{"formula": "gas-phase dissociative ionization e⁻ + SnMe2(OMe)2 → SnMe2(OMe) + OCH3⁺ (rearranged) + 2 e⁻", "xc": "PBE0-D3(BJ)//ωB97X-D3(BJ)", "remark": "not checked against measurements", "0 K thermochemical limit for the reaction [eV]": 10.61}
{"formula": "clean Ru(0001)", "case": "ordered monolayer of the amine C6H7N (R-NH2 → RNH2*, R = phenyl)", "xc": "r2SCAN+rVV10 on rev-vdW-DF2 geometries", "remark": "not checked against measurements; a small difference, which magnifies errors", "differential reaction energy per molecule from 3.17 to 3.97 molecules/nm² (negative = favorable) [eV]": -0.9}
{"formula": "non-crystalline In–Ga–Zn oxide with [In]:[Ga]:[Zn] = 1:3:2", "case": "O atom (bonded to 2 Ga and 1 Zn; 2.28 Å from the defect) at interstitial H (charge -1; as a hydroxyl; nearest metals Zn at 2.6 Å, In at 2.6 Å, In at 2.7 Å, Ga at 3.0 Å and Ga at 3.1 Å)", "xc": "LAK on r2SCAN geometries", "remark": "such values missed their lab check; a learned potential made the glass; metals trap two of the electrons, and in HSE06 such forms are almost never as stable as charge +1", "¹⁷O NMR quadrupolar coupling parameter C_Q [MHz]": 3.70}
{"formula": "amorphous SiO2 with 4.1 OH per nm²", "case": "reaction [C2H3O2]* + Ru(chd)(CO)3 → [C2H3O2]Ru(chd)(CO)2* + CO (Ru(chd)(CO)3 = tricarbonyl(1,3-cyclohexadiene)ruthenium) at a full inhibitor layer of acetic acid (bound by AcOH + OH* → C2H3O2* + H2O; 3.4 per nm²), less one molecule per cell,, 1.45 nm² cell, gas at 10 Pa", "xc": "transition-state theory on r2SCAN+rVV10", "remark": "not checked against measurements; from a constrained structure, not a true saddle; one patch of a glass that a learned potential made; the slab has a lower form; with estimated vibrations", "log10 of the net rate per site in s⁻¹ at 150 °C, for this reaction in the absence of competing ones": -13.4, "log10 of the net rate per site in s⁻¹ at 250 °C, for this reaction in the absence of competing ones": -10.8, "log10 of the net rate per site in s⁻¹ at 350 °C, for this reaction in the absence of competing ones": -9.1}
{"formula": "cubic GaSb (gallium(III) antimonide)", "sg": "F-43m", "case": "Be_Ga at the (110) APB, charge -1", "xc": "PBEsol on rescaled r2SCAN geometries (VASP)", "remark": "not checked against measurements", "segregation energy at the site closest to the fault plane (negative = bound) [eV]": 0.165, "segregation energy at the lowest-energy site near the fault (negative = bound) [eV]": -0.013}
{"formula": "wurtzite GaN", "sg": "P63mc", "case": "vacancy of N next to interstitial H, charge +1, spin 1/2, about Cs symmetry, nucleus: N with 4 Ga at 1.92 to 1.95 Å, 1.92 Å from the atom with the most spin, mean of 4 alike", "xc": "r2SCAN on HSE06 geometries", "remark": "this charge is never the stable one", "quadrupolar coupling constant C_Q for nitrogen-14 [MHz]": 0.35, "spin density integrated over the atom's Voronoi cell [electrons]": 0.057}
{"formula": "gaseous RhCl(OH)⁺", "case": "triplet, cation of: chloro(hydroxo)rhodium", "xc": "B2GP-PLYP-D3(BJ)//ωB97X-D3(BJ)", "remark": "the singlet is spin-contaminated, so the true gap may differ much", "E(singlet) − E(triplet) [eV]": 0.20}
{"formula": "gaseous RuMe2", "case": "name: dimethylruthenium", "xc": "CCSD(T)//ωB97X-D3(BJ)", "remark": "not checked against measurements; spin-contaminated", "electron affinity (vertical) [eV]": 0.74}
{"formula": "short-circuited metal-insulator-metal stack of hexagonal wurtzite AlN(0001) with MoO2-terminated SrMoO3(001) on both sides", "case": "8 cation planes thick, cubic perovskite SrMoO3 strained to fit the film, single domain", "xc": "TASK on r2SCAN+rVV10 geometries", "remark": "not checked against measurements; an electrode reconstructed; an interface reacted; sensitive to spin", "internal electric field along the film normal (positive along the polarization) [MV/cm]": -8.5}
{"formula": "non-crystalline In–Ga–Zn oxide with [In]:[Ga]:[Zn] = 2:1:2", "case": "Ga atom (with a share of the trapped electrons; neighbours O at 1.86, 1.87 and 1.96 Å; nearest metal Zn at 2.47 Å; 4.33 Å from the defect) at an O vacancy holding one H (charge -1; as H on metal; the missing O was bonded to 2 In and 2 Zn; nearest metals Zn at 2.0 Å, In at 2.1 Å, In at 2.3 Å, Zn at 2.4 Å and Ga at 2.7 Å)", "xc": "r2SCAN", "remark": "a learned potential made the glass; it may ionize in a larger cell; metals trap two of the electrons, and in HSE06 such forms are almost never as stable as charge +1", "Δn_s in the atomic sphere relative to the same atom without the defect": 0.12}
{"formula": "diamond(100)-(2×1), with one H on each dimer atom", "case": "surface C atom (bonded to 4 C; 0.8 Å below the surface's top heavy atom; one of 16 alike)", "xc": "PBEsol ΔSCF on r2SCAN+rVV10 geometries", "carbon 1s ionisation energy referred to the vacuum level and calibrated against one measured line [eV]": 288.51, "C 1s chemical shift referenced to the substrate's own C 1s line [eV]": 0.03}
{"formula": "surface reaction HCl_ad → Cl_ad + H_ad on Mo(110) in the presence of 8.0 preadsorbed N per nm²", "case": "1.12 nm² cell", "xc": "harmonic transition-state theory on rev-vdW-DF2", "remark": "this method missed its lab check on clean surfaces' barriers; any barrier to entering the layer is left out", "log10 of the reactive sticking probability at 300 °C, assuming no blocking by the layer": -4.3}
{"formula": "HfO2", "sg": "Pca21", "case": "Si on Hf's site, charge +1, spin 1/2, about C1 symmetry, nucleus: Si with 6 O at 1.78 to 1.87 Å, part of the defect, 1.78 Å from the atom with the most spin", "xc": "DD-PBE0 on HSE06 geometries", "remark": "the electron may be partly the host's own", "spin density integrated over the atom's Voronoi cell [electrons]": -0.013}
{"formula": "pair of neutral Ge and Bi atoms in vacuum", "case": "lowest electronic state found, relative to the separate atoms", "xc": "scalar-relativistic CCSD(T)", "remark": "not checked against measurements; lacks spin-orbit coupling, which matters here", "pair potential V(r) at r = 1.1 Å [eV]": 141.7, "pair potential V(r) at r = 1.2 Å [eV]": 90.19, "pair potential V(r) at r = 1.3 Å [eV]": 57.96, "pair potential V(r) at r = 1.4 Å [eV]": 37.28, "pair potential V(r) at r = 1.5 Å [eV]": 23.71, "pair potential V(r) at r = 1.6 Å [eV]": 14.67}
{"formula": "O-vacancy defect near the Hf0.5Zr0.5O2(100) (orthorhombic)/SiO2 (amorphous) interface", "case": "3.0 Å into the amorphous SiO2 from interface 1, at a site bonded to 2 Si", "xc": "HSE06", "remark": "one site in one model", "net spin polarization N↑ − N↓ in charge state +1 [μ_B]": 1, "nearest Si–Si spacing across the vacancy for q = +1 [Å]": 3.70, "Hirshfeld spin on the main spin-bearing atom, Si, q = +1 [μ_B]": 0.67}
{"formula": "amorphous InGaZnO4 quenched at 3 K/ps", "case": "Ga atom (with a share of the trapped electrons; neighbours O at 1.85, 1.89 and 1.91 Å; nearest metal Ga at 2.57 Å; 1.72 Å from the defect) at an O vacancy (charge 0; the missing O was bonded to 1 In and 2 Ga; nearest metals Ga at 1.5 Å, Ga at 1.7 Å, In at 2.4 Å, In at 3.2 Å and Ga at 3.6 Å)", "xc": "LAK ΔSCF on r2SCAN geometries", "remark": "not checked against measurements; a learned potential made the glass", "Ga 2p BE shift vs. mean Ga BE of the defect-free film [eV]": -0.20}